DFT results

[transition-state theory on optB88-vdW//r²SCAN+rVV10] clean Cu(100) surface, reaction Hf(NEtMe)4 → C12H31HfN4* + H* (by C-H scission; Hf(NEtMe)4 = tetrakis(ethylmethylamido)hafnium), 1.01 nm² slab cell, gas phase at 10 Pa (remark: r2SCAN+rVV10 missed its lab check on sticking probabilities; crowded by its periodic images; with estimated vibrations): activation energy of the reaction from the adsorbed state, from the local Arrhenius slope at 250 °C = 1.02 eV, base-10 logarithm of the unimolecular rate constant from the adsorbed state in s⁻¹ at 250 °C = 2.6, log10 of the reverse rate constant in s⁻¹ at 250 °C = 5.5, base-10 logarithm of the reactive sticking coefficient, 250 °C = -3.2
[r²SCAN + Boltzmann transport with a constant mean free path] Nb₂Se₃ (P2₁/m, #11), r2SCAN-optimized geometry with lattice parameters b < a < c (remark: not checked against measurements): transverse Lorentz-force magnetoresistance Δρ/ρ (mean over three axes, B × MFP = 100 T nm) = 3.7 %, transverse Lorentz-force magnetoresistance Δρ/ρ (mean over three axes, B × MFP = 1000 T nm) = 82 %, longitudinal Lorentz-force magnetoresistance Δρ/ρ0 (three-axis mean, B × mean free path = 100 T nm) = 1.9 %, longitudinal Lorentz-force magnetoresistance Δρ/ρ0 (three-axis mean, B × mean free path = 1000 T nm) = 32 %
[ωB97M-V/SMD//B3LYP-D4] water-induced Ge–Ge bond scission in the GeH(GeH₃)F-GeH₃ cluster model of germanium in aqueous solution, pure water, 3 explicit water molecules added, via the associative pathway (remark: this method missed its lab check; no saddle was found, so a constrained structure stands in for it): relative electronic energy of TS1 (Ge–O bond forming, separated reactants = 0) = -20.8 kJ/mol
[DFT-r2SCAN] an O vacancy holding one H in amorphous Ga-Zn oxide (Ga:Zn = 2:1), charge 0, with H bonded to Ga at 1.63 Å, Zn at 1.87 Å, and 2.77 Å from the nearest O (remark: a learned potential made the glass): net charge on H by Bader partitioning = -0.45 e
[HSE06 ΔSCF on r²SCAN geometries] non-crystalline In-Zn oxide of metal composition In:Zn = 1:3, In atom (with a share of the trapped electrons; neighbours O at 2.10, 2.17, 2.19 and 2.23 Å; nearest metal In at 2.88 Å; 3.65 Å from the defect) at interstitial H (charge -1; as a hydroxyl; nearest metals Zn at 2.3 Å, Zn at 2.3 Å, Zn at 2.4 Å, Zn at 2.5 Å and Zn at 2.7 Å) (remark: not checked against measurements; a learned potential made the glass; it may ionize in a larger cell; metals trap two of the electrons, and in HSE06 such forms are almost never as stable as charge +1; includes a lasting rearrangement of the glass; without the cell's charged background, about 0.2 eV higher per unit of positive charge): In 3d core-level binding energy shift relative to the In average in the defect-free film = -0.43 eV
[DFT-HSE06] β-Si3N4 (P63/m), O on N's site next to a vacancy of N, in the lowest form on its migration path (remark: a rival form or path lies close; the pair may not be bound; not checked against measurements): lowest principal value of the force dipole tensor at defect charge q = +2, Fermi level at the top of the valence band (positive when it dilates the crystal) = -15.8 eV, second-largest principal value of the elastic dipole tensor Pij at q = +2 with the Fermi level at the valence band edge (positive sign for expansion) = -4.5 eV, P1 in the +2 charge state for EF = Ev (elastic dipole principal values ordered P1 ≥ P2 ≥ P3, positive for dilatation of the crystal) = 8.5 eV
[transition-state theory on r²SCAN+rVV10] Cl-terminated Si(001)-2×1 (except at the reaction site), reaction SiCl4(g) → SiCl3* + Cl* (dissociative adsorption) at the two atoms of one dimer (bare Si and bare Si), 2.36 nm² supercell (remark: this method missed its lab check on barriers): base-10 log of the elementary-step rate constant, in s⁻¹, from the adsorbed initial state at 800 °C = 9.3, base-10 log of the elementary-step rate constant, in s⁻¹, from the adsorbed initial state at 1000 °C = 9.8
[r²SCAN+rVV10] (Al, F) co-doped rutile TiO₂ with 1 Al replacing Ti and 1 F replacing O in 8 formula units, most stable configuration found, (110)-oriented film, 0% in-plane biaxial strain, Cm symmetry (remark: not checked against measurements): average bond length dav of Al = 1.902 angstrom, shortest Al bond length = 1.882 angstrom, CN_eff(Al) = 6, maximum displacement d_max of Al from its ideal site = 0.03 angstrom, average bond length dav of Ti = 1.940 angstrom, shortest Ti bond length = 1.793 angstrom
[DFT-PBEsol] TiO₂ in the rutile structure with Al on 2 of the Ti sites and 1 O site left vacant in 16 formula units, (001) film, biaxial strain ε = 0%, minimum-energy configuration among those sampled, Cm space group, ideal rutile coordinates with a ≤ b (remark: not checked against measurements; functionals disagree on whether it's polar; undoped rutile TiO2 comes out much too soft; includes local shifts around the defects): mean polar off-centring of titanium along the a axis = 0.036 angstrom, b component of the average Ti polar displacement = 0.036 angstrom, average polar shift of Ti in the c direction = 0.035 angstrom
[harmonic transition-state theory on rev-vdW-DF2] reaction Si2* → 2 Si* on Si-terminated IrSi(011) (axes b < a < c) (remark: this method missed its lab check on barriers): lg(k_fwd/s⁻¹) at 200 °C = 11.0, lg(k_fwd/s⁻¹) at 300 °C = 11.3, lg(k_fwd/s⁻¹) at 400 °C = 11.5, log10 of the site-normalized backward rate constant in s⁻¹ at unit coverages, 300 °C = 9.0
[r²SCAN+rVV10] HNMe2 adsorbed on bare Rh(111), coverage 1.01 per nm², intact: surface distortion energy = 0.08 eV, adsorbate strain energy (distortion/interaction analysis) = 0.03 eV, adsorbate-slab interaction energy, excluding deformation energies = -1.72 eV, Ec^nl contribution to E_ads = -0.40 eV
[rev-vdW-DF2 with HSE06 band edges] cristobalite-like germanium diselenide (I-42d, #122), Mg interstitial defect, atoms exchanged with reservoirs of the pure elements (remark: a lower state may be missing; not checked against measurements): formation energy for EF in the middle of the band gap = -1.15 eV, thermodynamically stable charge state at EF = E_VBM + Eg/2 = 2 e
[r²SCAN+rVV10] threefold-coordinated Si atom bonded to two N and one O, close to the Si₂N₂O/Si(001) interface, 3.5 Å into the amorphous Si2N2O from interface 1, total charge 0, reaction: Si-H + HF → Si-F + H2 (remark: one path at one site in one model; the products have a lower arrangement; not checked against measurements): barrier height for the reverse reaction = 1.83 eV, ΔE = E_final − E_initial = -0.41 eV
[r²SCAN+rVV10] TiN(111) surface with a full O monolayer at bulk-continuation N sites, one in three O present as O-H, bis(cyclopentadienyl)cobalt adsorbed, 0.93 nm² supercell (remark: not checked against measurements): non-dissociative adsorption energy (negative if bound) = -0.94 eV
[r²SCAN+rVV10] 180° domain wall on the (21-30) plane in wurtzite AlN, kinked IDB*, kink spacing 2½ cells, migrating by kink motion, +3% biaxial strain perpendicular to the polar axis (remark: not checked against measurements; small changes of the gap are unreliable): theoretical band gap (of a single domain, on the supercell's k-mesh) = 4.26 eV, theoretical band gap (with the walls, on the supercell's k-mesh) = 4.16 eV, VBM energy measured from the VBM of a single domain = 0.07 eV, conduction band edge relative to a single domain's = -0.03 eV
[DFT-HSE06] Ge dangling bond (backed by two Si and one Ge) with added H near the interface of SiO2 on relaxed Si0.5Ge0.5(001), z = 0.9 Å into Si₀.₅Ge₀.₅, with z = 0 at interface 1 (remark: one site in one model; shallow levels aren't counted; a lower structure may be missing): stable charge state q for EF anywhere in the Si₀.₅Ge₀.₅ band gap = 0.00 e